Simulation summary

At the DFT (r2SCAN) level, the recoil ejection of CH from the surface of diamond(111), with one H on each top C atom (kick along the outward normal to the group CH as a whole, which has 3 C-C bonds to the surface and whose C lies 1.10 Å below the highest atom, 0.88 nm² cell at 0 K) shows a mean length of its C-C bonds to the surface (before the kick) of 1.53 Å, a C-H bond length within the group (before the kick) of 1.10 Å and a pre-recoil total Bader charge of the fragment of -0.02 e.